{"compound": "Cs₂RbInF₆", "space_group": "Fm-3m", "system": "-4.5% uniaxial strain along [111]", "method": "PBE+D3(BJ)", "calculated electronic band gap [eV]": 5.6}
{"compound": "Pb₂FeV₂O₈", "space_group": "P2₁/m", "method": "PBE+U", "formation energy per atom [eV per atom]": -2.0}
{"compound": "magnesium metagermanate (MgGeO₃)", "space_group": "R-3", "system": "on the lattice of MgSnO3", "method": "PET-MAD-S 1.6+D3(BJ) (machine-learned potential)", "Hill-averaged shear modulus GH [GPa]": 66.09, "Hill-averaged Young's modulus [GPa]": 160.5, "elastic stiffness coefficient c11 [GPa]": 226.7, "elastic stiffness coefficient c12 [GPa]": 71.57, "elastic stiffness coefficient c13 [GPa]": 15.17, "elastic stiffness coefficient c33 [GPa]": 196.8}
{"compound": "Cu₂AsF", "space_group": "P-4m2", "method": "PBE+D3(BJ)", "remark": "doubtful: it relaxed to a cell whose proportions differ from the given one's by over 8%", "atomic volume [Å3/atom]": 15}
{"compound": "NaAlSi", "space_group": "P4/nmm", "system": "+0.75% biaxial strain in the (001) plane", "method": "PBEsol", "lowest optical phonon frequency at Γ (imaginary shown as negative) [cm-1]": 107.2}
{"compound": "Bi₂Sr₂MgCu₂O₈", "space_group": "I4/mmm", "system": "at 1.5 GPa", "method": "PBE+D3", "remark": "doubtful", "electronic DOS in a window of about ±0.4 eV centered on the Fermi energy [states/eV per atom]": 0.161}
{"compound": "Na₃BiCo₂O₆", "space_group": "C2/m", "method": "r2SCAN", "calculated Eg sampled on the k-grid (possibly larger than the full-zone gap, set to 0 when less than 0.1 eV) [eV]": 0.00}
{"compound": "CdHgSTe", "space_group": "Pmm2", "method": "r2SCAN", "formation energy per atom [eV per atom]": -0.4}
{"compound": "cubic barium titanium oxide", "space_group": "Pm-3m", "system": "-3% biaxial strain in the (110) plane", "method": "r2SCAN", "calculated electronic band gap [eV]": 2.2, "observed": "unstrained BaTiO3 (Pm-3m): band gap = 3.41 eV (thermal gap from high-temperature equilibrium conductivity (above 600 C), conductivity minimum vs PO2)"}
{"compound": "Mn3AlC", "space_group": "Pm-3m", "system": "spins ferromagnetic", "method": "PBEsol", "electronic DOS in a window of about ±0.4 eV centered on the Fermi energy [states/eV per atom]": 0.860, "spin polarization near the Fermi level [%]": -27.29, "maximum site-projected spin moment [Bohr magnetons]": 1.295, "observed": "Mn3AlC (perovskite type, Pm-3m): ordered moment = 1.25 μB (for Mn)"}
{"compound": "ScCu₂InO₄", "space_group": "P2/m", "system": "+0.5% biaxial strain in the (001) plane", "method": "PBE", "atomic volume [Å3/atom]": 14}
{"compound": "Hf₂NbCr₂N₅", "space_group": "R3m", "system": "-3% biaxial strain in the (0001) plane", "method": "LDA", "maximum site-projected spin moment [Bohr magnetons]": 1.829, "mean in-plane normal stress in the tension-positive convention [GPa]": -15.52}